bare TiN(100) substrate compared with an amorphous Si₃N₄ substrate exposing 4.3 NH₂ and 4.3 NH sites per nm², initial uptake of bis(ethylcyclopentadienyl)ruthenium after the inhibitor CF3COOH (100 Pa; a full layer wherever it stays), precursor partial pressure 10 Pa
functional: transition-state theory on r2SCAN+rVV10 (no better than guessing on published processes)
remark: this method missed its lab check on sticking probabilities; first steps on ideal surfaces, not a film's selectivity; one patch of a glass that a learned potential made; the slab has a lower form; this approach missed its lab check on selectivity; uptake on Si3N4 may be too high; uptake on TiN(100) may be too low
log10 of the uptake rate on TiN(100) over that on Si3N4 (150 °C): -1.8
log10 of the uptake rate on TiN(100) over that on Si3N4 (250 °C): -1.4
log10 of the uptake rate on TiN(100) over that on Si3N4 (350 °C): -1.0